First-principles data

- Ga6Co5Fe (Immm, orthorhombic), (001)-oriented surface, 18.1 Å thin film: HSE calculated Eg 0.00 eV
- Ag2Te2Se (P-1, triclinic), Pb atom occupying an Ag lattice site (PbAg) (next to 3 Ag and 5 Te), 1 out of 12: GGA-PBEsol substitutional energy 0.26 eV
- Sc6S5 (C2/m), (110) surface, 10.3 Å film: r²SCAN density of states within about 0.2 eV of the Fermi energy 0.625 states/eV per atom
- Rh6Ti2B (Fm-3m, cubic), neutral vacancy on the Ti sublattice (VTi), 36-atom supercell: r²SCAN average outward displacement of the defect's nearest neighbors 0.022 Å, largest displacement of a host atom 0.070 Å
- Zr5Ru4Ni (P4/mmm): GGA-PBEsol bulk modulus B 185 GPa
- AlPd2 (I4/mmm, tetragonal), (001)-oriented surface, 14.8 Å thin film: HISS (remark: doubtful: it includes the strain energy of another functional's geometry) surface energy 1.41 J/m2
- Y4Zn3Al (Pmmm), Ca substituting for Y (next to 2 Al and 6 Zn), 1 in 16: HSE substitutional energy 0.48 eV
- CdCa2AsSb (Cmc21, orthorhombic), (100)-oriented surface, 8.8 Å thin film: HSE average nearest-neighbor distance 2.803 Å, film thickness t from the outermost nuclear positions 7.178 Å, minimum distance between any two atoms 2.679 Å
- AuSr2P (R3m, rhombohedral): r²SCAN elastic stiffness coefficient c44 15.13 GPa, VRH Poisson's ratio 0.282, aggregate compressional wave velocity VP 3.245 km s⁻¹, isotropic aggregate VS 1.789 km s⁻¹, Debye temperature (elastic) 187.2 K
- ZnCd2Se3 (P31m, trigonal), (10-10)-oriented surface, 12.6 Å thin film: PET-OMAD-S (machine-learned potential) surface energy 0.29 J/m2
- ZrHf4S10 (C2/m, monoclinic): r²SCAN+D3(BJ) calculated minimum direct band gap 1.306 eV
- ZrHf3Sr4O12 (P-1, triclinic), P atom occupying an O lattice site (PO) (site 6 of 6), 1 out of 24: r²SCAN50 calculated occupied-unoccupied gap 4.514 eV, total magnetic moment per cell 1 μB, highest spin moment of any atom 0.515 μB